At the hybrid DFT (HSE06) level, Ag₂PbMo₂O₈ in R3̄m shows a calculated E_g of 3.84 eV.
At the DFT (PBEsol) level, rhombohedral Ba₂BiTaO₆ (+2.4% shear strain between [1-100] and [0001]) shows an energy difference ΔE with respect to the unstrained lattice of 0.473 meV/atom and a shear stress component of 0.865 GPa.
According to DFT (PBEsol), Y₂GaAlN₄ in C2/m (+1% uniaxial strain along [010], other dimensions held) has an orientationally averaged effective hole mass (harmonic average) of 0.510 m₀, an energy difference ΔE with respect to the unstrained lattice of 1.112 meV/atom and a stress along the uniaxial loading direction (positive for tension) of 3.235 GPa.
At the hybrid DFT (HSE06) level, Au₂In₅ in C2/m shows a formation energy of -0.09 eV atom⁻¹.